DFT results

HSE06-D3//r2SCAN+rVV10 run on SiH2(NHtBu)2 adsorbed on bare wurtzite ZnO(10-10), coverage 0.54 per nm², intact (remark: not checked against measurements; at best metastable, as a reacted form is lower in r2SCAN+rVV10) finished: adsorption energy (negative if bound) = -3.12 eV
r2SCAN on r2SCAN+rVV10 geometries run on clean W(110), surface W atom (bonded to 10 W, and to S of the adsorbate; level with the adsorbate-free surface's top heavy atom; one of 3 alike) beside reacted SF4 (split into S (on W) and 4 × F (on W)), surface concentration Γ = 0.88 nm⁻² (remark: other products may be lower) finished: Bader charge of W (ground state) = 0.23 e, Bader charge of W (with the core hole, counting its charge) = -0.34 e
r2SCAN run on near-interface interstitial H atom in the SiO₂-on-GaN(11̄00) stack, amorphous SiO₂ layer, 2.1 Å away from interface 1, bonded to 1 oxygen when the charge is +1 and to 1 gallium when it is -1 (remark: one site in one model; one charge is only metastable; the H stays a proton, with its electrons on the stack's own atoms; the same calculation in HSE06 missed its lab check) finished: transition level above valence band of GaN (+1/0) = 2.87 eV
PBEsol ΔSCF on r2SCAN+rVV10 geometries run on β-Si3N4(0001) with 6.0 Si-H and 6.0 NH per nm², O atom (in HO2; bonded to O, and to Si of the surface) of reacted O2 (turned into HO2 (with H from the slab, on Si)), coverage 0.67 per nm² (remark: not checked against measurements; other products may be lower; less sure, as electrons probably drifted into a level that the hole pulls down) finished: core-level O 1s binding-energy shift (relative to O bonded to 2 H in gaseous H2O) = -2.59 eV
HSE06 run on α-Al2O3 (R-3c), F on O's site next to Hf on Al's site, charge -1, spin 1/2, about C1 symmetry, nucleus: Hf with 5 O at 2.05 to 2.37 Å and 1 F at 2.11 Å, part of the defect and with the most spin (remark: hardly checked against measurements for such a metal; the orbital term is left out, and may be large; the isotropic part lacks core polarization) finished: principal ¹⁷⁷Hf hyperfine value (smallest in size) = -18.9 MHz, principal ¹⁷⁷Hf hyperfine value (middle in size) = 19.6 MHz, principal ¹⁷⁷Hf hyperfine value (largest in size) = 47.9 MHz
HSE06 on r2SCAN+rVV10 geometries run on ZrO₂, tetragonal, S.G. P42/nmc, cation sites 6.25% La and 6.25% Nb, epitaxially strained to the (001) plane of the polar phase at 0% biaxial strain, in its own lowest-energy orientation, single Zr₂₈La₂Nb₂O₆₄ SQS (remark: not checked against measurements) finished: highest filled level relative to the polar Pca21 film's (aligned at the anions) = -0.14 eV, lowest empty level relative to the polar Pca21 film's (aligned at the anions) = 0.06 eV
HSE06 on r2SCAN geometries run on amorphous In-Ga-Zn oxide (In:Ga:Zn = 1:2:1), O atom (bonded to 2 In and 1 Ga; 3.01 Å from the defect) at interstitial H (charge -1; as H on metal; nearest metals Ga at 1.6 Å, Zn at 2.2 Å, Zn at 2.6 Å, Ga at 3.1 Å and Ga at 3.2 Å) (remark: such values missed their lab check; a learned potential made the glass; usually not the lowest form at this charge; includes a lasting rearrangement of the glass) finished: quadrupole coupling C_Q of ¹⁷O = 5.62 MHz
PBEsol ΔSCF on r2SCAN+rVV10 geometries run on bare CoSi₂(111) slab whose topmost trilayer is Si–Co–Si, C atom (in C6H18N3Si; bonded to 3 H and N; one of 6 alike) of reacted SiH(NMe2)3 (split into C6H18N3Si (on Co and Si) and H (on Co)), surface concentration Γ = 0.91 nm⁻² (remark: not checked against measurements; other products may be lower) finished: core-level C 1s binding-energy shift (relative to C bonded to 3 H and N in gaseous SiH(NMe2)3, after adding the adsorbate-free surface's work function) = -0.02 eV